First-principles data

When the splitting of surface-bound (CH₃)₂NNH₂ into surface-bound CH₃N(CH₂)NH₂ and H on the iridium (111) surface already carrying 1.9 ethylcyclopentadienyl ligands per square nanometer (1.61 nm² cell) is calculated with rev-vdW-DF2 (remark: this method missed its lab check on clean surfaces' barriers; any barrier to entering the layer is left out), the saddle-point energy with respect to the gaseous reactant is -0.51 eV.